| Crystal | Case | Method | Remark | Result |
|---|---|---|---|---|
| amorphous Si2N2O substrate exposing 1.7 NH2, 3.4 OH and 3.4 NH sites per square nanometer | reaction O-H* + HfCp(NMe2)3 → O-Hf(NMe2)3* + CpH (HfCp(NMe2)3 = (cyclopentadienyl)tris(dimethylamido)hafnium), 1.18 nm² surface unit cell, gas-phase pressure of 10 Pa | transition-state theory on HSE06-D3(BJ)//r2SCAN+rVV10 | r2SCAN+rVV10 missed its lab check on sticking probabilities; its edge-sharing tetrahedra may be unusually reactive; one patch of a glass that a learned potential made; the slab has a lower form; with estimated vibrations | log10(net TOF / s⁻¹) at 150 °C, without competing reactions -2.6; log10(net TOF / s⁻¹) at 250 °C, without competing reactions -2.7; log10(net TOF / s⁻¹) at 350 °C, without competing reactions -2.7; log10(net TOF / s⁻¹) at 450 °C, without competing reactions -2.7 |
| amorphous SiO2 with 4.1 OH per 100 Å² of surface | reaction O-H* + HfCl4 → O-HfCl3* + HCl at a full inhibitor layer of butanoic acid (bound by nPrCOOH + OH* → C4H7O2* + H2O; 3.4 per nm²), less one molecule per cell,, 1.45 nm² surface unit cell, gas-phase pressure of 10 Pa | transition-state theory on ωB97M-V//r2SCAN+rVV10 | not checked against measurements; an unconfirmed saddle; one patch of a glass that a learned potential made; the separated products may be too high; the slab has a lower form; with estimated vibrations | log10(net TOF / s⁻¹) at 150 °C, without competing reactions 1.1; log10(net TOF / s⁻¹) at 250 °C, without competing reactions 3.7; log10(net TOF / s⁻¹) at 350 °C, without competing reactions 4.1 |
| bare Cu(111) slab | reaction [CHO2]* + HfCp(NMe2)3 → NMe2* + [CHO2]Hf(C5H5)(NMe2)2* (HfCp(NMe2)3 = (cyclopentadienyl)tris(dimethylamido)hafnium) at a full inhibitor layer of HCOOH (bound by HCOOH → CHO2* + ½ H2; 6.7 per nm²), less one molecule per cell,, 1.48 nm² surface unit cell, gas-phase pressure of 10 Pa | transition-state theory on optB88-vdW//r2SCAN+rVV10 | not checked against measurements; an unconfirmed saddle; the product can fall back, so it assumes a further step that takes 1 s; with estimated vibrations | log10(net TOF / s⁻¹) at 150 °C, without competing reactions 2.6; log10(net TOF / s⁻¹) at 250 °C, without competing reactions -0.8; log10(net TOF / s⁻¹) at 350 °C, without competing reactions -3.1 |
| bare Ru(0001) slab | reaction Hf(NMe2)4 → C8H23HfN4* + H* (by C-H scission; Hf(NMe2)4 = tetrakis(dimethylamido)hafnium) at a full inhibitor layer of butanal (bound by butanal → C4H7O* + ½ H2; 3.8 per nm²), less one molecule per cell,, 1.57 nm² surface unit cell, gas-phase pressure of 10 Pa | transition-state theory on r2SCAN+rVV10 | not checked against measurements; assumes that the H is carried off; with estimated vibrations | log10(net TOF / s⁻¹) at 150 °C, without competing reactions -0.7; log10(net TOF / s⁻¹) at 250 °C, without competing reactions -1.8; log10(net TOF / s⁻¹) at 350 °C, without competing reactions -2.6 |
| amorphous HfO2 with 6.7 OH per 100 Å² of surface | reaction [C5H7O2]* + HfI4 → I* + [C5H7O2]HfI3* at a full inhibitor layer of acetylacetone (enol) (bound by Hacac + OH* → C5H7O2* + H2O; 3.3 per nm²), less one molecule per cell,, 1.19 nm² surface unit cell, gas-phase pressure of 10 Pa | transition-state theory on optB88-vdW//r2SCAN+rVV10 | not checked against measurements; from a constrained structure, not a true saddle; one patch of a glass that a learned potential made; the constraint may raise the top; the product can fall back, so it assumes a further step that takes 1 s; with estimated vibrations | log10(net TOF / s⁻¹) at 150 °C, without competing reactions -16.1; log10(net TOF / s⁻¹) at 250 °C, without competing reactions -14.9; log10(net TOF / s⁻¹) at 350 °C, without competing reactions -14.9 |
| bare W(110) slab | reaction Hf(NO3)4 → HfN4O12* (with its ring open) at a full inhibitor layer of (dimethylamino)trimethylsilane (bound by SiMe3(NMe2) → SiC5H14N* + ½ H2; 2.0 per nm²), less one molecule per cell,, 1.48 nm² surface unit cell, gas-phase pressure of 10 Pa | transition-state theory on optB88-vdW//r2SCAN+rVV10 | not checked against measurements; an upper limit; other bonds change too; with estimated vibrations | log10(net TOF / s⁻¹) at 150 °C, without competing reactions 4.1; log10(net TOF / s⁻¹) at 250 °C, without competing reactions 4.0; log10(net TOF / s⁻¹) at 350 °C, without competing reactions 4.0 |
| clean TiN(100) surface | reaction RuCp2 → C10H9Ru* + H* (by C-H scission, with the H going to the surface's N; RuCp2 = bis(cyclopentadienyl)ruthenium) at a full inhibitor layer of acetylacetone (enol) (bound by Hacac → C5H7O2* + ½ H2; 3.4 per nm²), 1.78 nm² surface unit cell, gas-phase pressure of 10 Pa | transition-state theory on r2SCAN+rVV10 | not checked against measurements; from a constrained structure, not a true saddle; the final products' energy is unknown; with estimated vibrations | log10(net TOF / s⁻¹) at 150 °C, without competing reactions -57.4; log10(net TOF / s⁻¹) at 250 °C, without competing reactions -46.3; log10(net TOF / s⁻¹) at 350 °C, without competing reactions -38.8 |
| amorphous Si3N4 with surface densities of 4.3 NH2 and 4.3 NH per nm² | reaction Ru(tmm)(CO)3 → Ru(tmm)(CO)2* + CO (Ru(tmm)(CO)3 = tricarbonyl(trimethylenemethane)ruthenium) at a full inhibitor layer of acetylacetone (enol) (bound by Hacac + NH2* → C5H7O2* + NH3; 3.4 per nm²), less one molecule per cell,, 1.16 nm² surface unit cell, gas-phase pressure of 10 Pa | transition-state theory on HSE06-D3(BJ)//r2SCAN+rVV10 | not checked against measurements; from a constrained structure, not a true saddle; its edge-sharing tetrahedra may be unusually reactive; one patch of a glass that a learned potential made; the slab has a lower form; with estimated vibrations | log10(net TOF / s⁻¹) at 150 °C, without competing reactions -17.5; log10(net TOF / s⁻¹) at 250 °C, without competing reactions -14.2; log10(net TOF / s⁻¹) at 350 °C, without competing reactions -11.9 |
| amorphous Al2O3 with 7.2 OH per 100 Å² of surface | reaction O-H* + Si3H8 → O-SiH(SiH3)2* + H2, 1.11 nm² surface unit cell, gas-phase pressure of 10 Pa | transition-state theory on rev-vdW-DF2//r2SCAN+rVV10 | this method missed its lab check on sticking probabilities; a higher saddle may lie on the way; includes a surface proton's move; one patch of a glass that a learned potential made; other bonds change too; the slab has a lower form | log10(net TOF / s⁻¹) at 150 °C, without competing reactions -4.2; log10(net TOF / s⁻¹) at 250 °C, without competing reactions -3.7; log10(net TOF / s⁻¹) at 350 °C, without competing reactions -3.4; log10(net TOF / s⁻¹) at 450 °C, without competing reactions -3.1 |